Relaxed structures from a DFT study of interstitial H in amorphous In-Ga-Mg oxide (In:Ga:Mg = 1:1:1)

They can include metastable forms and reference structures, such as a clean host or a free molecule. Learned potentials proposed many of the starting structures, and made any amorphous part.

A periodic cell (Ga22HIn22Mg22O88, charge -1), relaxed in r2SCAN:
155
Lattice="12.5103 0 0 0 12.5103 0 0 0 12.5103" pbc="T T T"
O 2.577 12.188 0.126
O 12.337 4.779 0.188
O 6.944 7.22 0.169
Ga 11.97 3 0.305
O 10.123 2.841 0.41
O 2.271 2.922 0.359
In 2.348 6.689 0.521
O 10.172 8.663 0.503
Ga 9.141 10.242 0.522
Mg 6.816 2.208 0.628
O 7.24 4.298 0.7
O 5.773 0.417 0.768
Mg 9.35 1.052 1.027
O 0.308 7.651 1.059
O 10.007 11.738 1.102
In 5.977 10.874 1.218
O 5.056 2.913 1.383
O 9.894 6.067 1.373
O 5.077 8.841 1.378
H 4.11 9.019 1.538
O 7.703 9.864 1.636
O 0.054 2.078 1.832
Mg 11.911 5.95 1.753
In 9.093 4.159 1.861
O 2.702 9.892 1.92
Mg 6.786 8.018 1.993
Mg 1.788 11.755 2.033
O 8.122 2.131 2.118
Mg 1.825 2.821 2.265
In 5.926 4.771 2.257
O 0.2 10.688 2.313
In 4.641 1.065 2.372
Mg 10.146 7.95 2.516
O 2.419 7.154 2.628
Ga 11.053 11.246 2.564
Mg 1.072 8.761 2.702
O 2.678 1.142 2.893
O 4.949 11.455 2.994
O 5.951 6.675 3.169
O 10.585 3.547 3.343
O 8.35 7.84 3.303
Ga 11.614 2.006 3.409
O 11.638 7.023 3.444
O 10.738 0.365 3.504
O 1.485 4.368 3.469
O 4.265 4.539 3.52
O 7.695 4.553 3.491
O 10.266 9.8 3.454
Ga 3.559 10.245 3.477
Ga 2.753 5.715 3.625
Ga 7.566 1.805 3.805
O 7.745 12.432 3.754
O 5.71 1.988 4.009
Ga 7.791 6.295 4.161
O 2.229 11.411 4.185
Mg 8.35 9.597 4.279
Mg 6.175 11.696 4.564
O 3.973 9.03 4.731
Ga 4.777 3.381 4.848
O 0.934 9.07 4.848
O 0.083 2.036 4.985
In 2.9 0.663 5.085
Ga 11.249 6.489 5.131
In 5.078 7.242 5.08
Mg 11.371 9.474 5.143
In 9.345 12.458 5.083
O 8.685 2.164 5.207
O 9.413 5.932 5.209
In 9.906 3.891 5.31
O 3.106 6.35 5.339
O 6.639 9.977 5.286
O 3.169 2.654 5.463
In 1.141 3.792 5.459
O 6.937 6.735 5.723
Ga 1.281 10.794 5.703
O 4.629 12.116 5.678
O 11.878 4.882 5.837
O 9.323 10.476 5.896
In 2.344 8.14 6.176
O 12.025 11.051 6.167
O 11.165 7.902 6.293
O 5.402 3.924 6.441
Mg 4.694 9.998 6.356
Mg 12.255 0.971 6.629
O 1.588 0.138 6.662
O 7.333 0.2 6.688
O 10.309 0.557 6.82
Mg 8.552 6.789 6.894
O 2.631 10.182 6.894
Mg 7.563 10.428 7.034
O 4.591 8.044 7.086
Ga 5.569 0.17 7.21
O 2.109 4.183 7.257
Mg 3.742 3.104 7.417
O 9.67 3.583 7.356
In 8.665 1.717 7.58
In 10.471 11.087 7.663
O 7.937 8.495 7.799
O 1.277 7.393 7.883
O 5.627 10.889 7.875
O 4.348 1.264 7.995
Ga 6.375 4.182 8.003
O 12.088 2.346 8.202
O 7.293 5.751 8.235
O 9.955 6.209 8.163
Ga 1.604 5.557 8.254
In 11.603 7.437 8.326
Ga 11.149 3.98 8.386
In 6.107 7.617 8.413
In 2.415 11.738 8.427
O 7.021 2.565 8.569
O 8.608 11.074 8.689
O 12.417 5.285 8.871
O 4.735 3.973 9.013
O 10.947 9.367 9.014
O 11.574 11.952 9.315
Mg 5.376 1.919 9.55
O 1.477 9.976 9.54
O 1.444 0.651 9.65
Ga 12.107 1.196 9.633
O 9.577 1.412 9.576
Ga 8.873 5.69 9.559
In 8.663 9.152 9.698
Ga 5.506 10.845 9.746
O 2.549 5.986 9.771
Mg 1.837 7.924 9.892
O 6.331 9.178 9.948
Ga 12.241 10.374 9.983
O 3.721 11.426 10.013
O 6.2 0.063 10.127
O 10.464 4.363 10.146
Ga 4.198 5.345 10.132
O 5.45 6.696 10.236
In 8.3 12.405 10.358
O 7.863 4.56 10.608
O 9.001 7.267 10.57
O 12.377 7.446 10.667
Mg 12.041 5.456 10.868
In 9.123 2.947 10.96
O 4.149 1.863 11.16
O 8.639 10.552 11.321
O 12.387 1.924 11.35
O 3.09 8.421 11.449
In 1.957 1.343 11.507
Mg 4.691 0.004 11.623
In 2.468 10.395 11.559
Mg 6.583 5.48 11.731
In 5.307 8.357 11.692
O 4.703 4.775 11.815
O 0.064 10.16 11.78
O 5.149 10.556 11.849
O 8.13 1.33 11.949
Ga 11.949 8.487 12.219
Ga 3.999 3.241 12.417
Mg 8.936 7.102 12.492

A periodic cell (Ga22HIn22Mg22O88, charge -1), relaxed in HSE06:
155
Lattice="12.5103 0 0 0 12.5103 0 0 0 12.5103" pbc="T T T"
O 2.557 12.15 0.12
O 12.32 4.775 0.176
O 6.923 7.225 0.161
Ga 11.966 2.995 0.301
O 10.12 2.835 0.397
O 2.29 2.903 0.376
In 2.329 6.65 0.522
O 10.164 8.67 0.499
Ga 9.137 10.252 0.511
Mg 6.815 2.209 0.642
O 7.23 4.298 0.712
O 5.763 0.414 0.782
Mg 9.337 1.054 1.014
O 0.293 7.659 1.051
O 9.997 11.74 1.121
In 5.958 10.872 1.217
O 5.059 2.914 1.394
O 9.87 6.061 1.354
O 5.065 8.848 1.361
H 4.105 9.021 1.543
O 7.685 9.868 1.592
Mg 11.878 5.976 1.715
O 0.045 2.094 1.84
In 9.092 4.155 1.854
Mg 6.778 8.026 1.984
O 2.71 9.876 1.96
Mg 1.794 11.716 2.029
O 8.125 2.13 2.122
Mg 1.826 2.797 2.275
In 5.939 4.773 2.273
O 0.194 10.684 2.32
In 4.651 1.069 2.384
Mg 10.138 7.971 2.512
O 2.386 7.116 2.624
Ga 11.05 11.246 2.576
Mg 1.084 8.748 2.699
O 2.696 1.126 2.899
O 4.955 11.452 2.996
O 5.954 6.683 3.163
O 10.559 3.525 3.347
O 8.346 7.855 3.3
Ga 11.605 2 3.414
O 11.611 7.018 3.423
O 10.747 0.353 3.53
O 1.528 4.333 3.493
O 4.29 4.55 3.533
O 7.707 4.573 3.476
O 10.27 9.801 3.473
Ga 3.566 10.253 3.503
Ga 2.764 5.704 3.637
Ga 7.573 1.811 3.813
O 7.748 12.446 3.78
O 5.719 2.001 4.003
Ga 7.798 6.307 4.154
O 2.234 11.412 4.204
Mg 8.368 9.583 4.322
Mg 6.182 11.684 4.561
O 3.996 9.034 4.742
Ga 4.771 3.375 4.851
O 0.953 9.061 4.862
O 0.074 2.034 4.991
In 2.904 0.653 5.097
Ga 11.238 6.485 5.109
In 5.088 7.248 5.079
Mg 11.394 9.468 5.145
In 9.342 12.464 5.096
O 8.682 2.181 5.214
O 9.406 5.928 5.215
In 9.913 3.896 5.312
O 3.129 6.374 5.331
O 6.655 9.983 5.297
O 3.173 2.636 5.466
In 1.129 3.777 5.457
O 6.941 6.744 5.709
Ga 1.286 10.785 5.712
O 4.643 12.124 5.673
O 11.879 4.881 5.786
O 9.324 10.494 5.91
In 2.362 8.141 6.185
O 12.033 11.037 6.181
O 11.175 7.891 6.275
O 5.384 3.939 6.438
Mg 4.711 9.993 6.364
Mg 12.252 0.96 6.627
O 1.592 0.13 6.673
O 7.341 0.218 6.712
O 10.306 0.562 6.821
Mg 8.534 6.789 6.9
O 2.64 10.178 6.897
Mg 7.568 10.44 7.044
O 4.606 8.045 7.089
Ga 5.576 0.176 7.207
O 2.098 4.188 7.239
Mg 3.735 3.111 7.412
O 9.706 3.572 7.351
In 8.656 1.735 7.58
In 10.471 11.102 7.664
O 7.923 8.498 7.807
O 1.27 7.385 7.873
O 5.633 10.899 7.874
O 4.359 1.275 7.985
Ga 6.348 4.196 7.998
O 12.108 2.319 8.225
Ga 1.589 5.551 8.25
O 7.274 5.757 8.242
O 9.934 6.243 8.177
In 11.597 7.439 8.302
Ga 11.156 3.934 8.419
In 6.102 7.626 8.425
In 2.42 11.724 8.424
O 7.009 2.592 8.558
O 8.619 11.07 8.693
O 12.4 5.275 8.855
O 4.716 3.985 9.01
O 10.954 9.37 8.988
O 11.591 11.961 9.311
Mg 5.37 1.928 9.54
O 1.469 9.983 9.524
Ga 12.19 1.175 9.645
O 9.502 1.423 9.567
Ga 8.861 5.713 9.563
O 1.496 0.633 9.678
In 8.66 9.159 9.691
Ga 5.511 10.846 9.742
O 2.536 5.977 9.76
Mg 1.828 7.912 9.896
O 6.329 9.181 9.947
Ga 12.232 10.367 9.965
O 3.728 11.418 9.999
O 6.202 0.066 10.119
O 10.465 4.345 10.149
Ga 4.184 5.352 10.136
O 5.428 6.706 10.233
In 8.288 12.409 10.354
O 7.879 4.582 10.627
O 8.986 7.289 10.574
O 12.363 7.445 10.658
Mg 12.03 5.46 10.858
In 9.104 2.95 10.958
O 4.157 1.857 11.17
O 8.671 10.568 11.303
O 12.422 1.911 11.361
O 3.107 8.457 11.403
In 1.983 1.328 11.539
In 2.459 10.402 11.507
Mg 4.722 0.005 11.613
Mg 6.574 5.48 11.74
In 5.296 8.367 11.683
O 4.703 4.763 11.803
O 0.057 10.149 11.754
O 5.177 10.569 11.837
O 8.118 1.336 11.95
Ga 11.942 8.488 12.211
Ga 4.012 3.236 12.426
Mg 8.915 7.114 12.491

A periodic cell (Ga22In22Mg22O88), relaxed in r2SCAN:
154
Lattice="12.5103 0 0 0 12.5103 0 0 0 12.5103" pbc="T T T"
O 12.357 4.804 0.208
O 7.061 7.23 0.154
O 2.589 12.177 0.188
Ga 11.947 3.039 0.325
O 2.263 2.941 0.365
O 10.099 2.9 0.416
Ga 9.14 10.256 0.548
O 10.266 8.708 0.567
Mg 6.792 2.237 0.665
O 7.215 4.315 0.726
O 5.778 0.396 0.815
Mg 9.324 1.113 1.006
In 2.938 7.965 1.104
O 9.934 11.795 1.128
O 0.56 7.791 1.2
In 5.876 10.803 1.227
O 5.015 8.763 1.256
O 5.027 2.942 1.415
O 9.973 6.116 1.411
O 7.678 9.895 1.649
Mg 12.053 6.029 1.736
O 3.281 6.127 1.821
O 0.013 2.086 1.85
In 9.091 4.216 1.881
Mg 6.772 8.036 1.958
O 8.115 2.154 2.131
O 2.426 9.693 2.149
Mg 1.713 11.872 2.08
Mg 1.781 2.826 2.246
In 5.883 4.841 2.258
O 0.098 10.884 2.33
In 4.6 1.08 2.353
Mg 10.11 7.946 2.546
Ga 10.938 11.37 2.62
O 2.643 1.162 2.897
Mg 0.576 9.027 2.901
O 4.837 11.424 2.974
O 5.958 6.734 3.184
O 8.329 7.899 3.316
O 10.579 3.595 3.365
O 1.517 4.367 3.45
O 11.731 7.166 3.429
Ga 11.601 2.058 3.45
O 7.701 4.618 3.481
Ga 2.934 5.537 3.479
O 10.279 9.835 3.474
Ga 3.485 10.243 3.527
O 10.684 0.445 3.594
O 4.461 4.475 3.723
Ga 7.586 1.761 3.799
O 7.764 12.38 3.787
O 5.722 1.833 4.045
Ga 7.772 6.348 4.164
Mg 8.295 9.705 4.208
O 2.177 11.44 4.197
Mg 6.109 11.739 4.532
O 3.946 9.038 4.754
O 0.841 9.14 4.922
O 0.105 2.098 5.01
Ga 4.896 3.242 4.954
In 2.872 0.694 5.088
O 3.011 6.488 5.061
Ga 11.276 6.561 5.103
In 5.061 7.236 5.072
In 9.302 0.01 5.181
O 8.654 2.207 5.221
O 9.438 6 5.173
In 9.885 3.95 5.313
Mg 11.188 9.601 5.288
O 6.612 10.035 5.29
O 3.2 2.657 5.517
In 1.171 3.867 5.458
O 6.919 6.739 5.747
O 4.598 12.136 5.699
O 11.907 4.959 5.796
Ga 1.238 10.846 5.755
O 9.333 10.509 5.924
In 2.319 8.178 6.181
O 11.999 11.136 6.249
O 11.123 7.94 6.299
Mg 4.689 10.015 6.359
O 5.482 3.817 6.541
O 1.576 0.188 6.679
O 7.34 0.261 6.741
Mg 12.249 1.042 6.659
O 10.303 0.624 6.888
Mg 8.573 6.826 6.88
O 2.62 10.224 6.899
Mg 7.563 10.44 7.035
O 4.55 8.014 7.075
Ga 5.565 0.188 7.22
O 2.178 4.297 7.235
O 9.702 3.611 7.359
Mg 3.752 3.128 7.465
In 8.664 1.776 7.64
In 10.461 11.167 7.742
O 7.948 8.52 7.79
O 1.281 7.422 7.897
O 5.625 10.903 7.876
O 4.345 1.268 8.043
Ga 6.405 4.205 8.096
O 9.962 6.221 8.155
O 12.117 2.376 8.265
Ga 1.613 5.597 8.297
O 7.305 5.789 8.261
In 11.602 7.454 8.299
Ga 11.158 4.001 8.428
In 6.115 7.634 8.381
In 2.455 11.822 8.406
O 7.072 2.612 8.711
O 8.595 11.102 8.713
O 12.42 5.328 8.894
O 10.972 9.374 9.023
O 4.738 4.014 9.067
O 11.542 11.957 9.415
O 1.487 9.973 9.536
O 9.626 1.438 9.628
Mg 5.391 1.937 9.589
Ga 8.896 5.74 9.574
O 1.421 0.61 9.719
Ga 12.069 1.21 9.695
In 8.693 9.172 9.693
Ga 5.537 10.881 9.746
O 2.526 6.012 9.844
O 6.378 9.209 9.91
Mg 1.801 7.915 10
Ga 12.249 10.369 10.009
O 3.739 11.48 9.997
O 6.224 0.093 10.132
O 10.468 4.399 10.169
Ga 4.195 5.398 10.168
O 5.433 6.764 10.242
In 8.321 12.428 10.398
O 7.874 4.633 10.633
O 9.085 7.314 10.57
O 12.422 7.471 10.795
Mg 12.059 5.489 10.905
In 9.094 2.995 10.969
O 4.168 1.899 11.205
O 8.67 10.555 11.336
O 12.391 1.941 11.396
In 2.436 10.509 11.434
In 1.966 1.359 11.544
Mg 4.755 0.047 11.636
O 3.051 8.491 11.56
In 5.476 8.411 11.676
Mg 6.59 5.504 11.77
O 0.137 10.2 11.807
O 5.185 10.594 11.79
O 8.094 1.383 11.949
O 4.665 4.867 11.866
Ga 12.082 8.527 12.334
Ga 3.986 3.309 12.444
Mg 9.039 7.125 12.489
